First-principles data

formula, system, theory, remark, adsorption energy (negative if bound) [eV]
aniline adsorbed on bare α-Al2O3(0001), associative (non-dissociative) adsorption at 0.73 nm⁻², RPA@PBEsol//r2SCAN+rVV10, -, -1.97
hexafluoroacetylacetone (enol) adsorbed on amorphous SiO2 with 4.1 F per nm², "coverage 0.69 per nm², intact", r2SCAN+rVV10, "not checked against measurements; one small patch, and a learned potential made the glass; the surface is metastable, as it has a lower form", -0.88
"C2H6 adsorbed on Si(100)-(2×1), with one H on each dimer atom", "coverage 0.85 per nm², intact", HSE06-D3//r2SCAN+rVV10, not checked against measurements, -0.23
"adsorbed SiF4 on the hydroxylated (-111) surface of monoclinic HfO2, with 2.3 terminal and 2.3 bridging OH groups per nm²", associative (non-dissociative) adsorption at 0.76 nm⁻², rev-vdW-DF2//r2SCAN+rVV10, not checked against measurements, -1.75